First-principles data

O vacancy near the amorphous-Al₂O₃/bixbyite-In₂O₃(001) interface, 0.1 Å deep in a-Al₂O₃, measured from interface 1 | TASK (remark: one site in one model; a nearby site is lower; a lower state of another sort isn't counted; includes a wider rearrangement of the stack; a lower structure may be missing; the same calculation in HSE06 missed its lab check) | position of the +2/0 defect level above the bixbyite In₂O₃ valence band maximum: 2.28 eV